Simulation summary

Crystal, Symmetry, Functional, Result
ScZr2Co3, P-3m1, r²SCAN, spontaneous magnetization 0.26 T; spin polarization at the Fermi level 59 %
NiMn₅S₈, "F-43m, cubic", r²SCAN, wavelength of the dip in R(λ) 740 nm; reflectivity at the dip 27 %
Cs₂TiPo₃O₁₂, "R-3m, rhombohedral", r²SCAN, Vzz at the Cs nucleus 0.27 ×10²¹ V/m²; asymmetry parameter of the electric field gradient at Cs 0.00; magnitude of the Cs quadrupole coupling constant 0.023 MHz; highest NQR transition frequency for Cs 0.005 MHz; Vzz at the Ti nucleus -0.47 ×10²¹ V/m²; asymmetry parameter of the electric field gradient at Ti 0.00
C₆H₇NO₂, "P-1, triclinic", r2SCAN+rVV10 shifted to the HSE06 gap, photon energy at which the direct absorption coefficient reaches 1 μm⁻¹ 5.34 eV; theoretical absorption edge offset above Eg 0.30 eV; photon energy at which the direct absorption coefficient reaches 10 μm⁻¹ 5.50 eV; direct optical absorption coefficient α at λ = 589 nm 0.00 per μm; theoretical maximum power conversion efficiency of a 0.5 μm thick solar cell from direct absorption 0.0 %
Pd₈PtAs₂, "C2/m, monoclinic", r²SCAN, imaginary part of the interband dielectric function at 0.5 eV 109; imaginary part of the interband dielectric function at 0.75 eV 60; imaginary part of the interband dielectric function at 1 eV 39; imaginary part of the interband dielectric function at 1.25 eV 32; imaginary part of the interband dielectric function at 1.5 eV 28; imaginary part of the interband dielectric function at 2 eV 19
W2Ni3Si, Amm2, r²SCAN, worst-axis ρ0λ 25.6 ×10⁻¹⁶ Ω m²; current spin polarisation P 27 %
CaTa₆C₃S₆, "C2/m, monoclinic", r²SCAN, real part of the dielectric function at 633 nm 7.2; imaginary relative permittivity (2nk) at 633 nm 3.2
Ga₂Sn₂S₅, "Pna2₁, orthorhombic", r²SCAN, c-axis hole effective mass 0.30 m₀; hole effective mass along the a axis 1.8 m₀; effective hole mass parallel to b 2.6 m₀